crystal & system & method & remark & mean differential reaction energy over the range from zero to this coverage [eV] \\
\hline
Ge(110), with one H on each top Ge atom, after replacing 4.4 H per nm² by Cl & reaction H(surface) + 1/2 Cl2(g) → Cl(surface) + 1/2 H2(g), 1.36 nm² cell & HSE06//r²SCAN+rVV10 & r2SCAN+rVV10 missed its lab check on metals & -1.43 \\
initially bare tetragonal SrTiO3(001), SrO-ended, after replacing 7.4 O per nm² by S & reaction O(surface) + 1/2 S2(g) → S(surface) + 1/2 O2(g), 1.21 nm^2 surface supercell & RPBE//r²SCAN+rVV10 & not checked against measurements; a rebuilt layer, which a real surface needn't reach & 1.46 \\